According to PBE, Ba substituting for K in KBr [R-3m] (under -2.4% of biaxial strain in the (111) plane, 6.25% Ba) (remark: doubtful: the moment doesn't fit the electron count, so bands are partly filled on this k-mesh) has a total magnetization of the cell of 0.750 Bohr magnetons and a largest local spin magnetic moment μ_spin of 0.024 Bohr magnetons.
At the PBE level, bismuth on the manganese site (Bi_Mn) in manganese aluminate spinel [#227] (substitution level 1/8) shows a total magnetization of the cell of 4.074 Bohr magnetons and a largest local spin magnetic moment μ_spin of 3.857 Bohr magnetons.
At the rSCAN level, neutral lithium in an interstitial position (Liᵢ) in BiScAl₂O₆ [#146] (40 atoms per supercell) (remark: doubtful: the moment doesn't fit the electron count, so bands are partly filled on this k-mesh) shows a total magnetization of the cell of 0.718 Bohr magnetons and a largest local spin magnetic moment μ_spin of 0.103 Bohr magnetons.
According to revPBE, Ta substituting for Si in SiGe [Pmma] (1 in 16) has a total magnetization of the cell of 0.926 Bohr magnetons and a largest local spin magnetic moment μ_spin of 0.860 Bohr magnetons.